Simulation summary

crystal, space group, method, mean atoms-in-molecules (AIM) charge on Zr [e], mean atoms-in-molecules (AIM) charge on Fe [e], mean atoms-in-molecules (AIM) charge on Rh [e]
Zr2FeRh, P4/mmm, r2SCAN, 1.40, -1.04, -1.77